Calculated properties

DFT (PBE) run on In3AlP2N2 (Ima2) finished: calculated density = 4.925 g cm⁻³, mean nearest-neighbour distance = 2.174 Å, a = 7.591 Å, b = 7.590 Å, c lattice constant = 10.80 Å
DFT (PBE) run on rhombohedral SnGe3Si (R3m, No. 160) finished: density of states N(E) averaged over approximately EF ± 0.2 eV = 0.052 states/eV per atom